DFT results

Task: estimate the r2SCAN meta-GGA result for O at the coincidence interface of Mo(001) with TiN(001) (one solute atom per 0.79 nm², matched at 8:9 surface cells, rotated by 45°, TiN strained by -0.7% and -0.7%) (remark: not checked against measurements; an idealized interface, with no sites tried inside the TiN).
Answer: E_FS^seg, bulk Mo interstitial site to Mo fracture surface (negative if bound) -4.18 eV

Task: estimate the r2SCAN meta-GGA result for H at the coincidence interface of Mo(110) with N-terminated wurtzite AlN(000-1) (one solute atom per 0.84 nm², matched at 6:5 surface cells, rotated by 19.5°, AlN strained by 1.4% and -0.6%) (remark: not checked against measurements; an idealized interface, with no sites tried inside the AlN).
Answer: E_FS^seg, bulk Mo interstitial site to Mo fracture surface (negative if bound) -1.38 eV